DFT results

* Y2O2Se (I4/mmm): HSE06 hybrid DFT theoretical direct gap Eg^dir 3.46 eV, theoretical band gap with SOC 2.96 eV
* Na₂S₂O₈ (P1̄, no. 2): r2SCAN meta-GGA theoretical direct gap Eg^dir 4.61 eV
* AsTe₂ (P2₁, no. 4): r2SCAN+rVV10 theoretical direct gap Eg^dir 0.19 eV, theoretical band gap with SOC 0.00 eV
* CoFe₂Br₈ (C2/m, no. 12): HSE06 hybrid DFT theoretical direct gap Eg^dir 2.84 eV